Within r²SCAN+rVV10, vacancy-ordered double perovskite cesium hexachlorotellurate in Fm-3m is found to have a number of 5p electrons per cesium atom in filled states of 6.0, a centre of gravity of the occupied Cs 5p states with respect to the top of the valence band of -6.68 eV, a number of 5s electrons per tellurium atom in filled states of 2.0, a centre of gravity of the occupied Te 5s states with respect to the top of the valence band of -10.50 eV, a number of 5p electrons per tellurium atom in filled states of 2.6 and a number of 3p electrons per chlorine atom in filled states of 5.5.
BiSr2 in I4/mmm was studied in r²SCAN+rVV10, where its number of 6s electrons per bismuth atom in filled states equals 1.8, its occupied Bi 6s band center relative to the Fermi level equals -10.82 eV, its number of 6p electrons per bismuth atom in filled states equals 4.9 and its occupied Bi 6p band center relative to the Fermi level equals -2.29 eV.
Within r²SCAN+rVV10, La6As2N in P21/c is found to have a number of 4p electrons per arsenic atom in filled states of 3.7, an occupied As 4p band center relative to the Fermi level of -2.77 eV, a number of 2p electrons per nitrogen atom in filled states of 3.8 and an occupied N 2p band center relative to the Fermi level of -3.29 eV.
Within r²SCAN+rVV10, C12H8Cl4N2 in C2/c is found to have a number of 3p electrons per chlorine atom in filled states of 5.1 and a centre of gravity of the occupied Cl 3p states with respect to the top of the valence band of -4.20 eV.
MnNi2Ir in I-4m2 was studied in r2SCAN, where its number of 3d electrons per manganese atom in filled states equals 5.6, its occupied Mn 3d band center relative to the Fermi level equals -2.90 eV, its number of 3d electrons per nickel atom in filled states equals 8.8, its occupied Ni 3d band center relative to the Fermi level equals -2.10 eV, its number of 5d electrons per iridium atom in filled states equals 8.1 and its occupied Ir 5d band center relative to the Fermi level equals -3.43 eV.
Co6Fe in R-3m was studied in r2SCAN, where its number of 3d electrons per iron atom in filled states equals 6.7, its occupied Fe 3d band center relative to the Fermi level equals -3.27 eV, its number of 3d electrons per cobalt atom in filled states equals 7.7 and its occupied Co 3d band center relative to the Fermi level equals -3.23 eV.
GdHSe in P-6m2 was studied in r2SCAN, where its number of 5d electrons per gadolinium atom in filled states equals 2.0, its number of 4f electrons per gadolinium atom in filled states equals 7.1, its centre of gravity of the occupied Gd 4f states with respect to the top of the valence band equals -4.38 eV, its number of 1s electrons per hydrogen atom in filled states equals 1.2, its centre of gravity of the occupied H 1s states with respect to the top of the valence band equals -2.96 eV and its number of 4p electrons per selenium atom in filled states equals 4.6.
Sr5Np5O19 in P1 was studied in r²SCAN+U, where its number of 6d electrons per neptunium atom in filled states equals 1.6, its centre of gravity of the occupied Np 6d states with respect to the top of the valence band equals -3.88 eV, its number of 5f electrons per neptunium atom in filled states equals 3.6, its centre of gravity of the occupied Np 5f states with respect to the top of the valence band equals -1.82 eV, its number of 2p electrons per oxygen atom in filled states equals 4.7 and its centre of gravity of the occupied O 2p states with respect to the top of the valence band equals -2.80 eV.
Within r²SCAN+rVV10, C20H24N2O6S2 in P-1 is found to have a number of 2p electrons per nitrogen atom in filled states of 3.9, a centre of gravity of the occupied N 2p states with respect to the top of the valence band of -5.28 eV, a number of 3p electrons per sulfur atom in filled states of 1.5 and a centre of gravity of the occupied S 3p states with respect to the top of the valence band of -7.17 eV.
Within r2SCAN, Rh4MnSc3 in P4/mmm is found to have a number of 3d electrons per scandium atom in filled states of 1.8, an occupied Sc 3d band center relative to the Fermi level of -2.52 eV, a number of 3d electrons per manganese atom in filled states of 5.5, an occupied Mn 3d band center relative to the Fermi level of -2.71 eV, a number of 4d electrons per rhodium atom in filled states of 8.5 and an occupied Rh 4d band center relative to the Fermi level of -2.63 eV.
Within r2SCAN, Ga2In2Ag in P4/mbm is found to have a number of 4d electrons per silver atom in filled states of 9.7, an occupied Ag 4d band center relative to the Fermi level of -5.14 eV, a number of 5s electrons per indium atom in filled states of 1.3, an occupied In 5s band center relative to the Fermi level of -4.50 eV, a number of 5p electrons per indium atom in filled states of 1.7 and an occupied In 5p band center relative to the Fermi level of -4.00 eV.
Ti2ULi6N6 in P-31m was studied in r2SCAN, where its number of 6d electrons per uranium atom in filled states equals 2.0, its occupied U 6d band center relative to the Fermi level equals -5.03 eV, its number of 5f electrons per uranium atom in filled states equals 2.8, its occupied U 5f band center relative to the Fermi level equals -2.30 eV, its number of 3d electrons per titanium atom in filled states equals 2.3 and its occupied Ti 3d band center relative to the Fermi level equals -3.74 eV.
Ga2PdHo in Cmcm was studied in r2SCAN, where its number of 4p electrons per gallium atom in filled states equals 2.2 and its occupied Ga 4p band center relative to the Fermi level equals -2.92 eV.
Within r2SCAN, ordered BaMg0.75Zn0.25 in P4/mmm is found to have a number of 5p electrons per barium atom in filled states of 6.0, an occupied Ba 5p band center relative to the Fermi level of -14.21 eV, a number of 3d electrons per zinc atom in filled states of 10 and an occupied Zn 3d band center relative to the Fermi level of -7.15 eV.
Within r²SCAN+rVV10, KTmMnTe3 in Cmcm is found to have a number of 3p electrons per potassium atom in filled states of 6.0, a centre of gravity of the occupied K 3p states with respect to the top of the valence band of -13.86 eV, a number of 5d electrons per thulium atom in filled states of 1.9, a number of 3d electrons per manganese atom in filled states of 5.4, a centre of gravity of the occupied Mn 3d states with respect to the top of the valence band of -2.87 eV and a number of 5s electrons per tellurium atom in filled states of 1.8.
Within r2SCAN, AlAuPd in Cmcm is found to have a number of 4d electrons per palladium atom in filled states of 9.4, an occupied Pd 4d band center relative to the Fermi level of -3.31 eV, a number of 5d electrons per gold atom in filled states of 9.6, an occupied Au 5d band center relative to the Fermi level of -5.42 eV, a number of 3p electrons per aluminum atom in filled states of 2.3 and an occupied Al 3p band center relative to the Fermi level of -4.61 eV.
UHg2CsI6 in R-3 was studied in r²SCAN+U, where its number of 5p electrons per cesium atom in filled states equals 6.0, its centre of gravity of the occupied Cs 5p states with respect to the top of the valence band equals -7.66 eV, its number of 5d electrons per mercury atom in filled states equals 10, its centre of gravity of the occupied Hg 5d states with respect to the top of the valence band equals -4.09 eV, its number of 6d electrons per uranium atom in filled states equals 2.7 and its number of 5f electrons per uranium atom in filled states equals 2.8.
MgCoRhSn in F-43m was studied in r2SCAN, where its number of 3d electrons per cobalt atom in filled states equals 8.0, its occupied Co 3d band center relative to the Fermi level equals -1.85 eV, its number of 4d electrons per rhodium atom in filled states equals 8.7, its occupied Rh 4d band center relative to the Fermi level equals -2.54 eV, its number of 5s electrons per tin atom in filled states equals 1.4 and its occupied Sn 5s band center relative to the Fermi level equals -8.54 eV.
Within r²SCAN+rVV10, BaTlNaCl6 in P312 is found to have a number of 6s electrons per thallium atom in filled states of 1.0, a centre of gravity of the occupied Tl 6s states with respect to the top of the valence band of -5.33 eV, a number of 6p electrons per thallium atom in filled states of 1.3, a number of 5p electrons per barium atom in filled states of 6.0, a centre of gravity of the occupied Ba 5p states with respect to the top of the valence band of -10.42 eV and a number of 3p electrons per chlorine atom in filled states of 5.6.
Ag2Ca5 in C2/c was studied in r2SCAN, where its number of 4d electrons per silver atom in filled states equals 9.9 and its occupied Ag 4d band center relative to the Fermi level equals -5.17 eV.
Within r²SCAN+rVV10, Al2MgSe2S2 in R-3m is found to have a number of 3p electrons per aluminum atom in filled states of 1.6, a number of 4p electrons per selenium atom in filled states of 4.6, a centre of gravity of the occupied Se 4p states with respect to the top of the valence band of -2.86 eV, a number of 3p electrons per sulfur atom in filled states of 5.1 and a centre of gravity of the occupied S 3p states with respect to the top of the valence band of -1.93 eV.
Ru3Al2Si3 in P-1 was studied in r2SCAN, where its number of 4d electrons per ruthenium atom in filled states equals 7.6, its centre of gravity of the occupied Ru 4d states with respect to the top of the valence band equals -3.54 eV, its number of 3p electrons per aluminum atom in filled states equals 2.0, its centre of gravity of the occupied Al 3p states with respect to the top of the valence band equals -4.83 eV, its number of 3p electrons per silicon atom in filled states equals 2.6 and its centre of gravity of the occupied Si 3p states with respect to the top of the valence band equals -4.89 eV.
Ga2PtPd in P21 was studied in r2SCAN, where its number of 4p electrons per gallium atom in filled states equals 2.1 and its occupied Ga 4p band center relative to the Fermi level equals -4.33 eV.
Within r2SCAN, PtLu2Si in Amm2 is found to have a number of 5d electrons per lutetium atom in filled states of 2.1, an occupied Lu 5d band center relative to the Fermi level of -2.55 eV, a number of 4f electrons per lutetium atom in filled states of 14, an occupied Lu 4f band center relative to the Fermi level of -4.69 eV, a number of 5d electrons per platinum atom in filled states of 8.9 and an occupied Pt 5d band center relative to the Fermi level of -3.70 eV.